Computed values

1. SiH2Cl2(ads) → SiH2Cl(ads) + Cl(ads) on Si-terminated CoSi2(111): optB88-vdW//rev-vdW-DF2 (remark: not checked against measurements) reaction energy (each species adsorbed separately) -0.59 eV
2. CHC* → CH* + C* on O/Mo(110) (O precoverage = 6.2 nm⁻²), lateral cell area: 1.12 nm²: optB88-vdW//rev-vdW-DF2 (remark: not checked against measurements; the layer rearranges into a higher form than its reference, and a lower one may exist) reaction energy (each species adsorbed separately) -0.24 eV
3. the reaction H2* → 2 H* on Ru(0001) precovered with 7.9 H per nm², 1.02 nm² cell: r2SCAN+rVV10//rev-vdW-DF2 (remark: not checked against measurements) reaction energy (each species adsorbed separately) -0.71 eV
4. CHC* + O* -> C2* + OH* on Ir (111): rev-vdW-DF2 (remark: not checked against measurements) reaction energy (each species adsorbed separately) 0.95 eV
5. scission of surface-bound CHCHCH into surface-bound C2H2 and CH on the Al termination of θ-CuAl2(001): RPBE//rev-vdW-DF2 (remark: not checked against measurements) reaction energy (each species adsorbed separately) 0.09 eV
6. AlN(10-10), with one NH2 on each top Al and one H on each top N, reaction N-H* + AlMe3 → N-AlMe2* + CH4 (first ligand exchange), 0.93 nm² cell: ωB97M-V//r2SCAN+rVV10 (remark: not checked against measurements; other bonds change too) reaction energy (from the separated reactants to the separated products) -1.26 eV, reaction energy (from the separated reactants to the adsorbed products, before desorption) -1.22 eV
7. cleavage of the bond between Ti and the CH3CH(CH2)CH3 ligand in Ti(CH3CH(CH2)CH3)I3* giving TiI3* and CH3CH(CH2)CH3* on Al-terminated γ-TiAl(110): r2SCAN+rVV10//rev-vdW-DF2 (remark: this method puts whole depositions too far uphill; the slab's lower magnetic state isn't used) reaction energy (each species adsorbed separately) 0.10 eV
8. reaction H2* + O* → OH* + H* on Mo/Si-terminated tetragonal MoSi2(110): rev-vdW-DF2 (remark: not checked against measurements) reaction energy (each species adsorbed separately) 0.53 eV
9. bare Cu(111), reaction RuO4 → RuO3* + O* at a full inhibitor layer of trichloro(propyl)silane (bound by Si(nPr)Cl3 → SiC3H7Cl2* + Cl*; 2.0 per nm²), less one molecule per cell,, 1.48 nm² cell: rev-vdW-DF2//r2SCAN+rVV10 (remark: not checked against measurements; the inhibitors move aside, over an unknown barrier) reaction energy (from the separated reactants to the adsorbed products) -2.06 eV
10. reaction Al(C2H5)(EtCp)* → Al(EtCp)* + C2H5* on Al-terminated RuAl(100): optB88-vdW//rev-vdW-DF2 (remark: this method puts whole depositions too far uphill) reaction energy (each species adsorbed separately) 0.33 eV
11. dissociation of adsorbed Al(CH3CH(CH3)O)(CH3) into adsorbed Al(CH3CH(CH3)O) and CH3 on Al-terminated Al3Ti(110): r2SCAN+rVV10//rev-vdW-DF2 (remark: this method puts whole depositions too far uphill) reaction energy (each species adsorbed separately) 1.10 eV
12. a-Al2O3 with a surface OH coverage of 7.2 per nm², reaction O-H* + APTES → O-Si(OEt)2(C3H8N)* + EtOH (APTES = (3-aminopropyl)triethoxysilane), slab cell with a surface area of 1.11 nm²: HSE06-D3(BJ)//r2SCAN+rVV10 (remark: not checked against measurements; one patch of a glass that a learned potential made; the slab has a lower form) reaction energy (from the separated reactants to the adsorbed products) -2.87 eV, reaction energy (from the separated reactants to the separated products) -1.87 eV, reaction energy (from the separated reactants to the separated products, with the surface annealed) -2.12 eV, desorption energy of the gaseous product 1.00 eV
13. reaction ring-C6* → chain-C6* on Al/Ni-terminated NiAl(110), chain-C6: a chain of bare carbon atoms, ring-C6: a ring of bare carbon atoms: r2SCAN+rVV10//rev-vdW-DF2 (remark: not checked against measurements) reaction energy (each species adsorbed separately) -1.35 eV
14. vitreous Si2N2O, reaction Si-N + HBr → Si-Br + H-N of one molecule with one Si-N bond, minimum from a search over such bonds: r2SCAN+rVV10 (remark: this method missed its lab check on reaction energies; a learned potential made the glass) reaction energy (from the free gas and the empty glass, negative if favourable) -0.94 eV
15. native oxide of tungsten, modeled as amorphous WO3 with 4.1 OH per nm², reaction MoCl5 → MoCl4* + Cl* at a full inhibitor layer of bis(dimethylamino)dimethylsilane (bound by SiMe2(NMe2)2 + 2 H* → SiC4H13N* + C2H7N; 2.0 per nm²), less one molecule per cell,, slab cell with a surface area of 1.46 nm²: r2SCAN+rVV10 (remark: not checked against measurements; one patch of a glass that a learned potential made) reaction energy (from the separated reactants to the adsorbed products) -1.35 eV
16. hydrogenated amorphous silicon nitride (a-SiN:H, 20 at.% H, Si44N62H26 supercell), reaction Si-H + NH3 → Si-NH2 + H2 of one molecule with one Si-H bond, for one typical Si–H bond of length 1.46 Å, with Si bound to 1 H and 3 N and the departing H bound to 1 Si: r2SCAN on r2SCAN+rVV10 geometries (remark: the same calculation in r2SCAN+rVV10 missed its lab check on reaction energies; the glass is a bond-switching model) reaction energy (from the free gas and the empty glass, with the by-product removed to the gas, negative if favourable) -0.29 eV